DFT results

Q: What does DFT (PBEsol) give for Si substituting for Al (6-fold site) in Co2GaAl2 (space group P3m1) (1 in 12)?
A: The substitution energy is -0.6 eV.

Q: What does revPBE+D3(BJ) give for As substituting for Se (site 2 of 2) in γ-GaSe (space group R3m) (1 in 14) (remark: doubtful: it includes the strain energy of another functional's geometry)?
A: The substitution energy is 1.4 eV.

Q: What does rev-vdW-DF2 give for As substituting for Se (next to 3 Mo) in TaMoSe4 (space group P-6m2) (1 in 16) (remark: doubtful: it includes the strain energy of another functional's geometry)?
A: The substitution energy is 1.5 eV.

Task: estimate the DFT (PBE) result for N substituting for C (site 3 of 3) in NbTi3C4 (space group Pmmm) (1 in 16) (remark: doubtful: it includes the strain energy of another functional's geometry).
Answer: substitution energy -1.9 eV

Q: What does PET-MAD-S 1.6 (machine-learned potential) give for germanium at the silicon position (Ge(Si)) (site 2 of 2) in palladium silicide (space group P31m) (1/9 substitution)?
A: The substitution energy is 0.7 eV.

Q: What does DFT (PBE) give for magnesium at the zinc position (Mg(Zn)) in B1 zinc oxide (1/16 substitution)?
A: The substitution energy is -2.9 eV.

Task: estimate the SevenNet-0 (machine-learned potential) result for gallium at the silicon position (Ga(Si)) in willemite-II silicon nitride (space group I-43d) (1/12 substitution).
Answer: substitution energy 2.6 eV

Q: What does PET-OMAD-S+D3(BJ) (machine-learned potential) give for bromine at the selenium position (Br(Se)) (site 2 of 3) in ordered GaTe0.25Se0.75 (space group P3m1) (1/12 substitution)?
A: The substitution energy is 0.4 eV.

Q: What does PET-MAD-S 1.6 (machine-learned potential) give for La substituting for Ca in CaLi2 (space group I41/amd) (1 in 8)?
A: The substitution energy is 0.4 eV.

Task: estimate the PET-OMat-S+D3(BJ) (machine-learned potential) result for molybdenum at the tungsten position (Mo(W)) (site 4 of 4) in ordered WS1.75Te0.25 (space group P3m1) (1/12 substitution).
Answer: substitution energy -0.2 eV

Task: estimate the DFT-LDA result for indium at the cadmium position (In(Cd)) in cadmium mercury sulfide (Cd2HgS3) (space group Imm2) (-0.75% (001) epitaxial strain, dopant fraction 1/10) (remark: doubtful: it includes the strain energy of another functional's geometry).
Answer: substitution energy 0.5 eV

Task: estimate the DFT (PBE) result for silicon at the phosphorus position (Si(P)) in B2NP (space group P3m1) (1/9 substitution).
Answer: substitution energy 1.6 eV

Q: What does DFT (PBEsol) give for aluminum at the silicon position (Al(Si)) in stannite HgCu2SiTe4 (space group I-42m) (1/4 substitution)?
A: The substitution energy is -0.9 eV.

Q: What does r2SCAN meta-GGA give for cadmium at the indium position (Cd(In)) (next to 3 As and 1 P) in GaInPAs (space group P3m1) (1/8 substitution) (remark: doubtful: it includes the strain energy of another functional's geometry)?
A: The substitution energy is 0.8 eV.

Q: What does DFT-LDA give for zinc at the magnesium position (Zn(Mg)) in magnesium oxide (1/16 substitution) (remark: doubtful: it includes the strain energy of another functional's geometry)?
A: The substitution energy is 3.0 eV.

Task: estimate the DFT (PBE) result for aluminum at the zinc position (Al(Zn)) (next to 3 S and 1 Te) in ordered ZnS0.5Te0.5 (space group R3m) (1/14 substitution) (remark: doubtful: it includes the strain energy of another functional's geometry).
Answer: substitution energy 0.7 eV

Q: What does DFT-LDA give for zirconium at the titanium position (Zr(Ti)) (site 2 of 2) in tungsten titanium carbide (WTi3C4) (space group R-3m) (1/12 substitution) (remark: doubtful: it includes the strain energy of another functional's geometry)?
A: The substitution energy is 0.6 eV.

Q: What does DFT (PBE) give for vanadium at the titanium position in zirconium titanium nitride (ZrTi2N3) (space group I4/mmm) (1/10 substitution)?
A: The substitution energy is 1.5 eV.

Task: estimate the DFT (PBE) result for iron at the copper position (Fe(Cu)) (16-fold site) in cubic Cu5Lu (1/20 substitution).
Answer: substitution energy 1.1 eV

Q: What does rVV10 give for N substituting for O (site 1 of 4) in CdSn5O6 (space group Pmm2) (1 in 12)?
A: The substitution energy is 3.7 eV.

Task: estimate the DFT (PBE) result for Y substituting for Mg (site 1 of 2) in MgZnO2 (space group R3m) (1 in 8) (remark: doubtful: it includes the strain energy of another functional's geometry).
Answer: substitution energy -0.6 eV

Task: estimate the DFT (PBEsol) result for Na substituting for Cu in CuFe2O4 (space group I41/amd) (1 in 4).
Answer: substitution energy -1.4 eV

Q: What does MACE-MPA-0 (machine-learned potential) give for lead at the titanium position (Pb(Ti)) (site 2 of 2) in ordered Hf0.5Ti0.5N (space group P2/m) (1/6 substitution)?
A: The substitution energy is 7.2 eV.

Task: estimate the DFT-LDA result for F substituting for O (3-fold site) in MgZnGe2O6 (space group R3) (1 in 24) (remark: doubtful: it includes the strain energy of another functional's geometry).
Answer: substitution energy 1.5 eV

Task: estimate the PET-OMat-S+D3(BJ) (machine-learned potential) result for gallium at the silicon position (Ga(Si)) in thortveitite-type scandium disilicate (1/6 substitution).
Answer: substitution energy 5.1 eV

Task: estimate the DFT (PBEsol) result for Ga substituting for Hg in CdHgZnSe3 (space group Imm2) (1 in 5) (remark: doubtful).
Answer: substitution energy -0.3 eV

Task: estimate the DFT (PBE) result for bismuth at the germanium position (Bi(Ge)) in A15 niobium-germanium (1/8 substitution).
Answer: substitution energy 1.3 eV

Task: estimate the MACE-MPA-0 (machine-learned potential) result for antimony at the selenium position (Sb(Se)) in copper tantalum selenide (space group P-43m) (1/16 substitution).
Answer: substitution energy 1.7 eV

Task: estimate the SCAN result for mercury at the aluminum position (Hg(Al)) (site 4 of 4) in gallium aluminum nitride (GaAl2N3) (space group Cm) (1/12 substitution) (remark: doubtful: it includes the strain energy of another functional's geometry).
Answer: substitution energy 7.9 eV

Task: estimate the SCAN result for tellurium at the antimony position (Te(Sb)) (next to 2 Al and 2 Ga) in ordered Ga0.75Al0.25Sb (space group Pmm2) (1/16 substitution) (remark: doubtful: it includes the strain energy of another functional's geometry).
Answer: substitution energy 0.4 eV

Q: What does DFT (PBE) give for barium at the strontium position (Ba(Sr)) in tetragonal perovskite strontium hafnate (1/8 substitution) (remark: doubtful)?
A: The substitution energy is 0.1 eV.

Task: estimate the DFT-LDA result for phosphorus at the carbon position (P(C)) in CSi5 (space group C2/m) (1/6 substitution) (remark: doubtful: it includes the strain energy of another functional's geometry).
Answer: substitution energy -1.2 eV